1. polar orthorhombic (Pca21) Hf0.5Zr0.5O2 with Mg on 3.12% of the cation sites and compensating vacancies on 1.56% of the O sites, in-plane lattice fixed to the polar phase's (001) plane at +1% biaxial strain, most stable orientation of this phase, one Zr16Hf15MgO63 special quasirandom structure: HSE06 on r²SCAN+rVV10 geometries (remark: not checked against measurements) highest occupied electronic level measured from that of the polar Pca2_1 film, with energies lined up at the anions -0.01 eV, CBO with respect to the polar Pca21 film, aligned at the anions 0.03 eV
2. monoclinic Hf0.5Zr0.5O2, space group P21/c, doped with scandium (12.5% of cation sites) and containing 3.12% compensating oxygen vacancies, in-plane lattice fixed to the polar phase's (001) plane at +2% biaxial strain, most stable orientation of this phase, one Hf14Zr14Sc4O62 special quasirandom structure: HSE06 on r²SCAN+rVV10 geometries (remark: not checked against measurements) highest occupied electronic level measured from that of the polar Pca2_1 film, with energies lined up at the anions 0.14 eV, CBO with respect to the polar Pca21 film, aligned at the anions -0.06 eV
3. polar orthorhombic (Pca21) HfO2 with La on 12.5% of the cation sites and compensating vacancies on 3.12% of the O sites, in-plane lattice fixed to the polar phase's (111) plane at 0% biaxial strain, most stable orientation of this phase, one Hf28La4O62 special quasirandom structure: HSE06 on r²SCAN+rVV10 geometries (remark: not checked against measurements) highest occupied electronic level measured from that of the polar Pca2_1 film, with energies lined up at the anions 0.00 eV, CBO with respect to the polar Pca21 film, aligned at the anions -0.03 eV
4. HfO2 + 6.25 at.% Y (cation basis), orthorhombic Pbca, antipolar, with 1.56% of O sites empty to balance the dopant charge, in-plane lattice fixed to the polar phase's (001) plane at +2% biaxial strain, most stable orientation of this phase, one Hf30Y2O63 special quasirandom structure: HSE06 on r²SCAN+rVV10 geometries (remark: not checked against measurements) highest occupied electronic level measured from that of the polar Pca2_1 film, with energies lined up at the anions -0.07 eV, CBO with respect to the polar Pca21 film, aligned at the anions 0.46 eV
5. antipolar Pbca phase of HfO2 with 12.5% Ce substitution on the cation sublattice, in-plane lattice fixed to the polar phase's (111) plane at 0% biaxial strain, most stable orientation of this phase, one Hf28Ce4O64 special quasirandom structure: HSE06 on r²SCAN+rVV10 geometries (remark: not checked against measurements) highest occupied electronic level measured from that of the polar Pca2_1 film, with energies lined up at the anions -0.10 eV, CBO with respect to the polar Pca21 film, aligned at the anions -0.01 eV
6. polar orthorhombic (Pca21) HfO2 with Mg on 6.25% of the cation sites and compensating vacancies on 3.12% of the O sites, in-plane lattice fixed to the polar phase's (111) plane at +2% biaxial strain, most stable orientation of this phase, one Hf30Mg2O62 special quasirandom structure: HSE06 on r²SCAN+rVV10 geometries (remark: not checked against measurements) highest occupied electronic level measured from that of the polar Pca2_1 film, with energies lined up at the anions 0.03 eV, CBO with respect to the polar Pca21 film, aligned at the anions 0.14 eV
7. polar orthorhombic (Pca21) ZrO2 with La on 12.5% of the cation sites and compensating vacancies on 3.12% of the O sites, clamped to the polar phase's (001) plane at +2% biaxial strain, in its own lowest orientation, one quasi-random Zr28La4O62 cell: HSE06 on r²SCAN+rVV10 geometries (remark: not checked against measurements; the polar phase is strongly distorted; the best-oriented polar phase is strongly distorted) highest occupied electronic level measured from that of the polar Pca2_1 film, with energies lined up at the anions -0.02 eV, CBO with respect to the polar Pca21 film, aligned at the anions 0.03 eV
8. ZrO2 + 3.12 at.% Be (cation basis), orthorhombic Pbca, antipolar, with 1.56% of O sites empty to balance the dopant charge, in-plane lattice fixed to the polar phase's (001) plane at 0% biaxial strain, most stable orientation of this phase, one Zr31BeO63 special quasirandom structure: HSE06 on r²SCAN+rVV10 geometries (remark: not checked against measurements) highest occupied electronic level measured from that of the polar Pca2_1 film, with energies lined up at the anions -0.03 eV, CBO with respect to the polar Pca21 film, aligned at the anions 0.12 eV
9. monoclinic (P21/c) HfO2 with Sc on 12.5% of the cation sites and compensating vacancies on 3.12% of the O sites, clamped to the polar phase's (001) plane at +2% biaxial strain, in its own lowest orientation, one quasi-random Hf28Sc4O62 cell: HSE06 on r²SCAN+rVV10 geometries (remark: not checked against measurements) highest occupied electronic level measured from that of the polar Pca2_1 film, with energies lined up at the anions 0.15 eV, CBO with respect to the polar Pca21 film, aligned at the anions -0.25 eV